MoTe₂, 2D slab, +1.5% biaxial strain in its plane by DFT-LDA (remark: doubtful) => near-Fermi-level density of states (DOS, window half-width ≈ 0.2 eV) 0.215 states/eV per atom
Cd₂SeS [Pmn2₁], +0.5% biaxial strain in the (001) plane by GGA-PBE => ΔE vs. the undeformed cell 0.119 meV per atom, mean biaxial stress (tension positive) 0.219 GPa
TiHfPb₂O₆ [R3m] by r2SCAN meta-GGA => calculated energy band gap 2.98 eV
Ru₄NbTa₃ [I4/mmm], +2.4% uniaxial strain along [001] by GGA-PBE => near-Fermi-level density of states (DOS, window half-width ≈ 0.2 eV) 0.858 states/eV per atom, uniaxial stress σ (positive in tension) 4.876 GPa
ZnCd₂Te₃ [Imm2], -0.75% uniaxial strain along [001] by r2SCAN meta-GGA => ΔE vs. the undeformed cell 0.171 meV per atom, uniaxial stress σ (positive in tension) -0.219 GPa
Cd₃Cu₃VTi [P4mm], on the lattice of TiVCu3In3 by GGA-PBEsol => ⟨dNN⟩ 2.626 angstrom, average distance from the Cd site to its 13 nearest neighbors 2.967 angstrom
InGa7Se4S4 [Cm], +1% uniaxial strain along [010] by PBE+D3 => cell volume per atom 24.6 Å3/atom
PdCdSi [Fmmm], at 4.5 GPa by r2SCAN meta-GGA => near-Fermi-level density of states (DOS, window half-width ≈ 0.2 eV) 0.293 states/eV per atom